First-principles data

DFT-r2SCAN predicts that C incorporated on the N sublattice (C_{N}) in ZrTa2N in P4/nmm, tetragonal (1-in-8 replacement) has a unit-cell parameter a of 3.326 Å, a lattice constant c of 11.19 Å, a mean distance between the dopant and its 6 nearest neighbours of 2.288 Å and a volume change per atom of 0.449 %.